First-principles data

Task: estimate the LAK on r²SCAN geometries result for a Ga atom (bonded to 5 O; 3.95 Å from the defect) at an O vacancy (charge +2; the missing O was bonded to 1 Ga and 2 Zn; nearest metals Zn at 2.2 Å, Ga at 2.5 Å, Zn at 2.8 Å, Ga at 3.1 Å and Ga at 3.5 Å) in InGaZnO4 in the amorphous phase (remark: such values missed their lab check; a learned potential made the glass).
Answer: C_Q(⁷¹Ga) 24.7 MHz